Calculated properties

clean RuAl(110) slab, surface Al atom (bonded to 6 Ru and 3 Al, and to C and 2 Co of the adsorbate; level with the adsorbate-free surface's top heavy atom) beside intact adsorbed dicobalt hexacarbonyl tert-butylacetylene, at a coverage of 1.00/nm²
functional: r²SCAN+rVV10
remark: partly dissociated, with a bond stretched by over 18%; at best metastable, as a reacted form is lower
longest bond length Al-Co (to the adsorbate): 2.62 Å